Computed values

When BaPdP2 (barium palladium phosphide) in Cmcm is calculated with PET-MAD-S 1.6 (machine-learned potential), the cell volume per atom is 21.4 Å3/atom.

When antiperovskite Mg3NP is calculated with DFT (LDA), the cell volume per atom is 13.9 Å3/atom.

When NiAlGe (nickel aluminum germanide) in F-43m is calculated with rev-vdW-DF2, the cell volume per atom is 15.1 Å3/atom.

When YAt3 in Cmcm is calculated with rVV10, the cell volume per atom is 40.1 Å3/atom.

When Nb5Pb intermetallic in Cmmm is calculated with hybrid DFT (HSE06), the cell volume per atom is 18.6 Å3/atom.

We ran DFT-PBEsol on ordered GaP0.5As0.25Sb0.25 in P-4m2 and found that its cell volume per atom is 22.7 Å3/atom.

When Ir2CoNi intermetallic in I-4m2 is calculated with PET-OMat-S (machine-learned potential), the cell volume per atom is 12.6 Å3/atom.

We ran DFT-PBEsol on delafossite PdCoO2 in R-3m (+1.5% axial strain in the [0001] direction) and found that its cell volume per atom is 10.1 Å3/atom.

When In3Al3PSb5 in P3m1 is calculated with DFT-PBEsol, the cell volume per atom is 30.3 Å3/atom.

We ran DFT (r2SCAN) on Ni3S (nickel sulfide) in Cmcm (+3% isotropic strain within the (001) plane) and found that its cell volume per atom is 11.6 Å3/atom.

We ran DFT (LDA) on PbSn2Te3 (lead tin telluride) in P-3m1 and found that its cell volume per atom is 31.0 Å3/atom.

We ran DFT-PBEsol on BaHfP2O8 in C2/m and found that its cell volume per atom is 14.8 Å3/atom.

We ran DFT (r2SCAN) on ordered LiGaSe0.5Te1.5 in C2 and found that its cell volume per atom is 28.3 Å3/atom.

When FrBiF6 in R-3 is calculated with DFT-PBEsol (remark: doubtful: two programs disagree under PBEsol), the cell volume per atom is 20.2 Å3/atom.

We ran DFT (LDA) on BiScSb2S6 in R3m and found that its cell volume per atom is 22.5 Å3/atom.

We ran DFT-PBEsol on Sr2AuO2Cl in R-3m and found that its cell volume per atom is 21.6 Å3/atom.